Calculated properties

With r²SCAN+rVV10, we obtain for dhcp La (P63/mmc) a net magnetic moment μ of 0.00 μB/atom.
With r²SCAN, we obtain for Sr3TeO6 (R-3) a net magnetic moment μ of 0.00 μB/atom.
With r²SCAN, we obtain for GaNb(PO4)2(SO4) (Cc) a net magnetic moment μ of 0.00 μB/atom.
Calculations on CaHf3N4 (R-3m) with r²SCAN yield a net magnetic moment μ of 0.00 μB/atom.
Calculations on CuZnGaTe3 (Cm) with HSE06 yield a net magnetic moment μ of 0.00 μB/atom.
Calculations on Zr5Zn39 (C2/m) with r²SCAN yield a net magnetic moment μ of 0.00 μB/atom.
With HSEsol, we obtain for Tl24CaHg7Br40 (I-4m2) a net magnetic moment μ of 0.00 μB/atom.
With r²SCANh, we obtain for calcite-type InBO3 (R-3c) a net magnetic moment μ of 0.00 μB/atom.
Calculations on Mg6Cu2In (Immm) with LDA yield a net magnetic moment μ of 0.00 μB/atom.
With r²SCAN, we obtain for Magnéli phase V4O7 a net magnetic moment μ of 0.55 μB/atom.
Calculations on AgMg2AlSe4 (Pmn21) with r²SCAN+rVV10 yield a net magnetic moment μ of 0.00 μB/atom.
Calculations on Ni3Se8 (R-3) with r²SCAN (remark: the magnetic order is undecided) yield a net magnetic moment μ of 0.09 μB/atom.
Calculations on Bi12In3CrO28 (P1) with r²SCAN (remark: the magnetic order is undecided) yield a net magnetic moment μ of 0.02 μB/atom.
Calculations on Zr2Ni3Al5 (Cmc21) with r²SCAN yield a net magnetic moment μ of 0.00 μB/atom.
Calculations on CoSi3P3 (P21) with r²SCAN+rVV10 yield a net magnetic moment μ of 0.00 μB/atom.
With r²SCAN, we obtain for WN2 (P6422) a net magnetic moment μ of 0.00 μB/atom.